First-principles data

When a vacancy on the oxygen sublattice paired with a vacancy on the aluminum sublattice in theta-aluminum oxide (charge +2, spin 3/2, on the Al site with 4 O at a mean 1.77 Å and the O site with 3 Al at a mean 1.83 Å, about Cs symmetry, nucleus: Al with 6 O at 1.85 to 2.02 Å, 1.91 Å from the atom with the most spin, mean of 2 alike) is calculated with DD-PBE0 on HSE06 geometries (remark: the ground state is unsure; the isotropic part lacks core polarization), the ²⁷Al Fermi contact coupling A_iso is -7.97 MHz and the ²⁷Al anisotropic hyperfine constant b (A∥ = a + 2b) is 0.41 MHz.